First-principles data

r2SCAN+rVV10 run on Cu1 O2 Rb5 Te1 (space group P4/mmm) finished: distance to the next valence band = 0.00 eV
r²SCAN run on MgZnSe2 (space group P3m1) (remark: elastically unstable) finished: density = 4.57 g/cm³
r²SCAN run on Mg3RhGa3 (space group C2/m) finished: volume = 18.2 Å³/atom
r²SCAN run on Cu1 P8 Ti11 (space group Pbam) finished: magnetic moment = 0.00 μB/atom
r²SCAN run on Ag1 Al14 Ga1 (space group Amm2) finished: mean Bader basin volume (Ag) = 21.0 Å³, mean Bader basin volume (Ga) = 19.3 Å³, mean Bader basin volume (Al) = 15.5 Å³
r²SCAN run on Ga2 Ta1 Zn1 (space group I-4m2) finished: quadrupole coupling size (Zn) = 8.31 MHz, highest NQR line (Zn) = 2.49 MHz
r2SCAN+rVV10 run on C7H8N6O2S (space group P-1) finished: electrons per atom (filled shells, N 2p) = 3.2, band centre from the valence band top (filled shells, N 2p) = -5.16 eV, electrons per atom (filled shells, S 3p) = 3.9, band centre from the valence band top (filled shells, S 3p) = -3.63 eV
r2SCAN+rVV10 run on Cl6 Li2 Tl1 Tm1 (space group R-3) finished: electron effective mass = 1.10 m_e
r²SCAN run on Ni2 Sb1 Ti2 (space group P4/mbm) finished: bulk modulus = 153 GPa
r²SCAN run on Si2 Sr2 Zn1 (space group C2/m) finished: states at the Fermi level per eV per atom of its element (Sr 4d) = 0.40, states at the Fermi level per eV per atom of its element (Zn 3d) = 0.005, states at the Fermi level per eV per atom of its element (Si 3p) = 0.16
r²SCAN run on Ba2GdCmO6 (space group Fm-3m) finished: formation energy with spin-orbit coupling = -3.066 eV/atom, states at Fermi level with spin-orbit coupling = 0.19 per eV per atom
r2SCAN+rVV10 run on CsMgPuSe3 (space group Cmcm) finished: formation energy = -1.70 eV/atom